With HSE06@PBE, we obtain for an ultrathin sheet of ordered In0.5Ga0.5S0.5Se0.5 (two layers, parallel, Se over a hollow) (remark: doubtful) a CBM depth below vacuum of 4.41 eV.
With r²SCAN, we obtain for ordered PdGe0.5Si0.5 (Pmc21) a near-Fermi-level density of states (DOS, window half-width ≈ 0.4 eV) of 0.254 states/eV per atom.
Calculations on ordered CdS0.5Te0.25Se0.25 (P-4m2) (1 + 1 superlattice) with SCAN (remark: doubtful: it includes the strain energy of another functional's geometry) yield a formation energy from the elements of -0.65 eV/atom.
Calculations on ordered InI0.5Br0.5 (C2/m) (2 + 2 superlattice) with GGA-PBE yield a hole eff. mass (directional harmonic avg.) of 0.241 m0.